Simulation summary

According to DFT (PBEsol), PbCdSTe (R3m) has a volume of 26.2 Å³/atom. At the PBEsol+DMFT level, Co3 Fe3 Mn1 Ni1 (No. 99) shows a largest lasting moment of a d shell in the paramagnet of 3.377 μB and a largest instantaneous moment of a d shell of 3.571 μB. According to AM05, Be1 Cd3 S4 (No. 121) has an energy of formation of -0.65 eV/atom. According to MACE-MPA-0 (machine-learned potential), Cu6 Rh1 (No. 166) (remark: without LO-TO splitting) has a top optical phonon of 221 cm-1. At the r2SCAN+SOC level, ordered ScHf0.5Zr1.5Zn3 (No. 107) shows a density of states within about 0.4 eV of the Fermi level of 0.651 states/eV per atom. At the HSE06 hybrid DFT level, Ir1 Mn1 Zn4 (No. 12) (+1% [100] uniaxial strain) shows a density of states within about 0.4 eV of the Fermi level of 0.163 states/eV per atom and a largest spin moment on one atom of 4.264 μB. According to r2SCAN meta-GGA, Al2 S1 Se1 Te1 (No. 1) (P1-type order, 62% pairs of dissimilar atoms) has a density of 3.635 g/cm³, a mean distance to the nearest neighbour of 2.376 Å, a lattice constant a of 6.903 Å, a lattice constant b of 7.002 Å and a lattice constant c of 8.762 Å. At the PET-OMAD-S (machine-learned potential) level, Ag2CdS2 (P21/c) shows a volume of 19.7 Å³/atom. At the PET-OMAD-S (machine-learned potential) level, In1 Ru4 Zr5 (No. 123) (+2.4% [100] uniaxial strain) shows an energy relative to the unstrained cell of 6.316 meV/atom and a uniaxial stress, positive in tension of 4.670 GPa. At the DFT (PBEsol) level, Cr1 Cs2 H6 Li1 (No. 164) (antiferromagnetic order between adjacent (10-11) planes) shows a largest spin moment on one atom of 2.859 μB and an energy relative to the ferromagnetic start of -0.62 meV per Cr atom. At the DFT (PBEsol) level, Ca1 Mg1 Pd2 Si2 (No. 164) shows a density of states within about 0.2 eV of the Fermi level of 0.422 states/eV per atom. At the HSE06 hybrid DFT level, B1 Co2 F1 O3 (No. 167) (remark: not the ground state) shows an energy of formation of -2.15 eV/atom. According to r2SCAN meta-GGA, Co3 Ni2 Pt1 W2 (No. 25) (-1.5% [001] uniaxial strain) has a longest distance from Co to its first shell of neighbours of 2.807 Å and a mean transverse strain of 0.548 %. At the mBJ level, ordered Ti0.5Zr0.5O2 (No. 12) (remark: doubtful) shows a mean electron mass of 2.14 m_e. At the r2SCANh level, Ca1 Mn2 Te4 Tl2 (No. 12) shows a computed smallest direct gap of 2.525 eV and a largest spin moment on one atom of 4.369 μB. At the AM05 level, Cd12 V1 (No. 204) shows a net moment of 0.21 μB/atom.